Ba in 6 nm of Al6Ga16In14N36
functional: drift-diffusion with HSE06 capture coefficients and radiative matrix elements
base-10 logarithm of the internal quantum efficiency at 10 A·cm⁻²: -0.267 %

10-nm-thick Ca-doped Al₃Ga₂₅In₈N₃₆
functional: drift-diffusion with HSE06 capture coefficients and radiative matrix elements
base-10 logarithm of the internal quantum efficiency at 10 A·cm⁻²: 1.93 %

Sr–As defect in a layer of Ga₂₀In₁₆N₃₆ of thickness 25 nm
functional: drift-diffusion with HSE06 capture coefficients and radiative matrix elements
base-10 logarithm of the internal quantum efficiency at 10 A·cm⁻²: -0.864 %